r²SCAN on HSE06 geometries predicts that a complex of substitutional bismuth and a silicon interstitial (Bi_Si–Si_i) in Si (charge 0, spin 1/2, about Cs symmetry, nucleus: Si with 4 Si at 2.35 to 2.43 Å, 3.24 Å from the atom with the most spin, mean of 2 alike) has a Voronoi spin population of the atom of 0.028 electrons.
r²SCAN on HSE06 geometries gives a complex of aluminum on the germanium site and silicon on the germanium site (Al_Ge–Si_Ge) in quartz-type GeO2 (charge +1, spin 1, about C1 symmetry, nucleus: O with 1 Al at 1.84 Å and 1 Ge at 1.86 Å, with the most spin) a nuclear quadrupole coupling constant of ¹⁷O of -10.9 MHz and a Voronoi spin population of the atom of 0.739 electrons.
DFT (r2SCAN) predicts that InSb (space group F-43m) doped with 9.0×10²⁰ cm⁻³ Cd occupying 6.25% of the In sublattice (regular array of uncharged dopant atoms, r2SCAN+rVV10-optimized cell of the undoped host, spin-orbit effects omitted) (remark: the same calculation in HSE06 missed its lab check) has a Burstein–Moss shift ΔEBM (undoped host, rigid bands, same hole concentration) of 0.615 eV, a plasma effective mass of holes (undoped host, rigid bands, same carrier density) of 0.400 m_0 and an unscreened intraband plasma energy ħω_p of the dopant-free host with the Fermi level rigidly shifted to the same hole density of 1.76 eV.
r²SCAN with HSE06 band edges gives vanadium (V, which isn't a vacancy) on Nb's site in B-Nb2O5 (C2/c) (in the growth that favours it most, with chemical potentials relative to the elements of -3.88 eV for V and -5.06 eV for Nb) (remark: not checked against measurements) a defect formation energy of the 0 charge state for EF at the valence band edge of 0.62 eV, a defect formation energy of the -1 charge state for EF at the valence band edge of 3.53 eV, a defect formation energy of the -2 charge state for EF at the valence band edge of 7.00 eV, a defect formation energy of the -3 charge state for EF at the valence band edge of 10.86 eV and a ΔHf (EF = E_VBM + Eg/2) of 0.62 eV.
DFT (PBEsol) predicts that rock-salt ZnS doped with 25 at.% Mg (cation basis) (fully relaxed, single Zn36Mg12S48 SQS) (remark: the same calculation in r2SCAN+rVV10 missed its lab check) has a total energy difference with respect to the wurtzite phase of 364.8 meV per formula unit.
B3LYP-D4/C-PCM gives the fifth transition state in the aqueous cleavage of the Si-O bond of Si(NH2)(OH)2-OSiH3 (a cluster model of silicon oxynitride) by H3PO4 with H3O⁺ (3 further explicit waters, etchant at 1 mol/L, its parts already together, associative path; at this point: H transfer) a length of the Si–O bond to the leaving group of 1.831 Å and a magnitude of the imaginary frequency ν‡ of 432 cm^-1.
DFT (r2SCAN) gives cleavage through a sheet of interstitial Li in the (111) plane of C (Fd-3m) (4.56 Li per nm² or 1 per 4 primitive cells of the plane, neutral cell, cut between atomic planes 1.54 Å apart) (remark: on a k-mesh that may miss the band edges) a calculated band-gap energy at an unrelaxed cleavage opening of 2.2 Å of 0.00 eV.
HSE06 on r²SCAN geometries predicts that an O atom (bonded to 2 In and 3 Zn; 2.71 Å from the defect) at an O vacancy holding one H (charge +1; as H on metal; the missing O was bonded to 1 In and 2 Zn; nearest metals Zn at 1.9 Å, Zn at 2.0 Å, In at 2.3 Å, Zn at 2.8 Å and Zn at 3.1 Å) in a-In–Ga–Zn–O with cation ratio In:Ga:Zn = 5:1:6 (remark: such values missed their lab check; a learned potential made the glass; includes a lasting rearrangement of the glass) has an oxygen-17 quadrupolar coupling C_Q of 1.93 MHz.
DFT (r2SCAN) predicts that an In atom (bonded to 6 O; 3.55 Å from the defect) at interstitial H (charge +1; as a hydroxyl; nearest metals In at 2.7 Å, In at 2.7 Å, In at 2.8 Å, Ga at 3.0 Å and Ga at 3.4 Å) in amorphous In-Ga oxide (In:Ga = 1:1) (remark: such values missed their lab check, which had only other elements; a learned potential made the glass) has a ¹¹⁵In NQCC (C_Q) of -395 MHz and an electric-field-gradient (EFG) asymmetry η of 0.08.
DFT (r2SCAN) predicts that diffusion of interstitial rhodium in MoN (Pnma, no. 62) (lattice constants b < c < a) has a QB(Rh, TS) from Bader charge analysis of -0.10 e, a transition-state rhodium magnetic moment of 0 Bohr magnetons, a transition-state relaxation volume of 22.8 Å³, a shortest Rh-N interatomic distance at the saddle point of 1.83 Å and a shortest Rh-Mo interatomic distance at the saddle point of 2.21 Å.
r²SCAN+rVV10 gives the reaction La-O + NH3 → La-NH2 + H-O of one molecule with one La-O bond in a-La2Si2O7 (at one representative 2.43 Å La–O bond, attacked La coordinated by 8 O, leaving O by 1 Si and 2 La at 108° and 157° to that bond) (remark: a learned potential made the glass; other bonds change too; includes a lasting rearrangement of the glass; a higher saddle may lie on the way) a ZPE correction to the TS energy (relative to the gas-phase molecule and the empty glass) of 0.00 eV.
a collision-limit estimate on CCSD(T)//PBE0-D3(BJ) gives the gas-phase reaction CrBr3 → CrBr2 + Br (remark: not checked against measurements; the program warned about an electronic state) an upper-bound log10 k(p→∞) at 200 °C, with k in s⁻¹ of -8.3, an upper-bound log10 k(p→∞) at 300 °C, with k in s⁻¹ of -3.9 and an upper-bound log10 k(p→∞) at 400 °C, with k in s⁻¹ of -0.8.
LAK on r²SCAN geometries predicts that an O atom (bonded to 2 Ga and 1 Zn at 1.87 to 1.95 Å) in a-Ga-Zn-O (cation ratio Ga:Zn = 1:1) (pristine, quenched model 7) (remark: such values missed their lab check; a learned potential made the glass) has an oxygen-17 quadrupolar coupling C_Q of 5.22 MHz.
rev-vdW-DF2 predicts that the band of the O-H stretch of hydrogen-bonded OH bonded to Si (one mode per cell) at the reacting site before the step O-H* + O-Ru(EtCp)* → (O)2Ru* + EtCpH (earlier: Ru(EtCp)(dmpd) binds at O-H and loses dmpd as Hdmpd; dmpd = 2,4-dimethylpentadienyl) on amorphous SiO2 with 4.1 OH per nm² (1.5 nm² cell) (remark: not checked against measurements; one small patch, and a learned potential made the glass) has an infrared intensity per cell for polarization perpendicular to the surface of 18 km/mol.
TASK predicts that a near-interface O vacancy in polar-face SiO2/4H-SiC interface model 3 (interface 2 between 4H-SiC (C face, (000-1)) and amorphous SiO2, 5.2 Å into the SiO2, 2 Si nearest neighbours) (remark: one site in one model; shallow levels aren't counted) has a favored charge state with the Fermi energy at the 4H-SiC VBM of 2 e and a stable charge state at the CBM of 4H-SiC of 0.00 e.
harmonic transition-state theory on rev-vdW-DF2 predicts that the reaction SiH2I2* → SiHI2* + H* on Si-terminated NiSi2(111) precovered with 15.6 Ni per nm² (1.15 nm² cell) (remark: this method missed its lab check on clean surfaces' barriers; an adsorbed state may be short-lived; it may split as it lands) has a log10 of the forward rate coefficient in s⁻¹ at 200 °C of 12.4, a log10 of the forward rate coefficient in s⁻¹ at 300 °C of 12.5 and a log10 of the forward rate coefficient in s⁻¹ at 400 °C of 12.6.
r²SCAN on r²SCAN+rVV10 geometries gives a surface O atom (bonded to H and 2 Ga; level with the adsorbate-free surface's top heavy atom) beside reacted H2 (split into H (on Ga) and H (on O)) on clean β-Ga2O3(010) slab (coverage 0.73 × 10¹⁴ cm⁻²) (remark: the surface is metastable, as it has a lower form; other products may be lower) an atoms-in-molecules (AIM) charge on O in the ground state of -1.29 e and a Bader charge on O in the core-hole state, including the charge of the hole of -0.80 e.
rev-vdW-DF2 predicts that an adlayer of CO on Ir(100) (1.19 nm² cell) has an average E_ads at 0.8 adsorbates/nm², negative for exothermic adsorption of -2.24 eV, an average E_ads at 3.4 adsorbates/nm², negative for exothermic adsorption of -2.29 eV, an average E_ads at 6.7 adsorbates/nm², negative for exothermic adsorption of -2.32 eV, an average E_ads at 8.4 adsorbates/nm², negative for exothermic adsorption of -2.22 eV, an average E_ads at 10.1 adsorbates/nm², negative for exothermic adsorption of -2.16 eV and an average E_ads at 11.8 adsorbates/nm², negative for exothermic adsorption of -2.03 eV.
HSE06 band edges on the r²SCAN+rVV10 line-up gives a Pca2_1 Hf0.5Zr0.5O2(111) ferroelectric capacitor with Pt(111) electrodes under short-circuit boundary conditions (6 cation planes thick, ordered alloy, fcc Pt strained to fit the film, abrupt single-domain model, polarization counted from cubic fluorite, with W in place of all the outermost cations and 1 O added for each outermost cation at its top interface, polarized away from the top interface) (remark: this method missed its lab check; an electrode reconstructed; sensitive to spin; the film became distorted at an interface) an n-type SBH (polarization away from the interface) of 2.63 eV, a φBn at the interface where P points from the film into the electrode of 2.78 eV, a p-type Schottky barrier with polarisation pointing away from the interface of 3.10 eV and a hole barrier Φh at the interface with positive bound polarization charge of 2.95 eV.
r²SCAN-D4//rev-vdW-DF2 predicts that solid Co(C6H12N3OS)3 (C6H12N3OS has SMILES CN(C)C(=O)N=C([S-])N(C)C) (molecular crystal, space group P21/c, 4 formula units per primitive cell) (remark: the same calculation in rev-vdW-DF2 missed its lab check on differences between like compounds) has a static sublimation energy without vibrational contributions of 194.2 kJ/mol, a sublimation enthalpy at 298 K from the static energy with a −2RT correction of 189.3 kJ/mol and a D4 term of the sublimation energy excluding zero-point and thermal effects of 115.6 kJ/mol.
rev-vdW-DF2 predicts that Pt-substitutional Nb in freestanding ML 1T-PtS2 (remark: not checked against measurements) has a formation energy when neutral (from bcc Nb and fcc Pt) of -1.01 eV.
DFT (r2SCAN) predicts that an In atom (bonded to 6 O; to 4 O without the defect; 3.90 Å from the defect) at an O vacancy (charge +2; the missing O was bonded to 3 In; nearest metals In at 2.0 Å, In at 2.5 Å, In at 3.4 Å, In at 3.5 Å and In at 3.7 Å) in amorphous In-Zn oxide (In:Zn = 2:1) (remark: such values missed their lab check, which had only other elements; a learned potential made the glass) has a ¹¹⁵In NQCC (C_Q) of 255 MHz and an electric-field-gradient (EFG) asymmetry η of 0.28.
DFT (PBEsol) predicts that nickel on the tantalum site (Ni_Ta) in B1 CTa (remark: not checked against measurements) has a formation energy relative to the unstrained crystal at -1.5% hydrostatic volume strain of -28 meV, a formation energy relative to the unstrained crystal at +1.5% hydrostatic volume strain of 14 meV, a change in defect formation energy at +2% biaxial strain in the (001) plane of -71 meV, a ΔEf at -1% strain under uniaxial stress along [100] of -31 meV and a ΔEf at +1% strain under uniaxial stress along [100] of -9 meV.
DFT (r2SCAN) gives brittle cleavage along a (10-10) sheet of Al solutes occupying Ta lattice sites in NTa (P-6m2, no. 187) (WC prototype, 2.95 Al/nm², i.e. 1 per 4 primitive 2D cells, no net cell charge, cleavage between planes spaced 1.70 Å, N-terminated versus Ta-terminated faces, Al on the Ta-terminated face after relaxation) (remark: r2SCAN probably overstates the clean faces' magnetism) a Bader charge on Al of 2.14 e, a d_min(Al-N) of 2.045 Å and a height h_Al above the highest host surface atom of -0.37 Å.